First-principles data

Formula, Space group, Functional, Remark, net magnetization [μB/atom]
Sc3AgGa2, P-3m1, r2SCAN, -, 0.00
Th3Ge2, #127, r2SCAN, -, 0.00
YMgFe4, #216, r2SCAN, -, 1.52
Sr16Sc31InO64, #8, r2SCAN, -, 0.00
Ta5Sn, Cmmm, r2SCAN, -, 0.00
PSe2, #5, optB86b-vdW, -, 0.00
SrAu2Zn4, Pnma, r2SCAN, -, 0.00
Y2NiF8, #12, r2SCAN+U, the magnetic order is undecided, 0.00
Pb4(CO3)I6·H2O, #11, r2SCAN+rVV10, -, 0.00
ScTaGe, #129, r2SCAN, -, 0.19
Zr4Cu2In5, #12, r2SCAN, -, 0.00
MgV2O5, #63, r2SCAN+U, -, 0.00
Y3NTe3, #14, HSE06, -, 0.00
Zr2TiAl3, #123, r2SCAN, -, 0.00
PtGa3(NO2)4(NO3)16, #5, r2SCAN+rVV10, the magnetic order is undecided, 0.04
Th2Al, I4/mcm, r2SCAN+rVV10, -, 0.00
Ag3BiSe3, R3c, r2SCAN+rVV10, -, 0.00
TiNb5C4, #12, r2SCAN, -, 0.00
Ba24VSi7O40, #119, r2SCAN0, the magnetic order is undecided, 0.01
CrV2O5, #9, r2SCAN+U, -, 0.75
La7PtNb24O72, #1, r2SCAN, the magnetic order is undecided, 0.01
TiMoB, #63, r2SCAN, -, 0.00
TiV2B4, Immm, r2SCAN, -, 0.00
V4SiC2, #63, r2SCAN, -, 0.00